Calculated properties

- Ag2HgSnS4 [I-4]: r²SCAN+rVV10 formation energy -0.29 eV/atom